KLi$_{3}$FeC$_{6}$O$_{12}$ in C2/c / r²SCAN+U / rms vibrational amplitude of K in the a direction at 298 K: 0.235 angstrom / rms displacement of K along the b axis at 298 K: 0.203 angstrom / root-mean-square displacement of potassium along the c axis at 298 K: 0.228 angstrom / rms vibrational amplitude of Li in the a direction at 298 K: 0.143 angstrom / rms displacement of Li along the b axis at 298 K: 0.150 angstrom / root-mean-square displacement of lithium along the c axis at 298 K: 0.147 angstrom